- SiOCH, modeled as methylated amorphous SiO2 with 2.8 Si-CH3 and 1.4 OH per nm², (cyclopentadienyl)tris(dimethylamido)hafnium adsorbed, 1.45 nm² supercell: transition-state theory on optB88-vdW//r2SCAN+rVV10 (remark: not checked against measurements; one patch of a glass that a learned potential made; the slab may have a lower form) Arrhenius activation energy Ea,des for desorption of the intact molecule, T = 250 °C 1.11 eV, log10 of the rate constant for non-dissociative desorption in s⁻¹ at 150 °C 6.4, log10 of the rate constant for non-dissociative desorption in s⁻¹ at 250 °C 8.9, log10 of the rate constant for non-dissociative desorption in s⁻¹ at 350 °C 10.6, log10 of the rate constant for non-dissociative desorption in s⁻¹ at 450 °C 11.9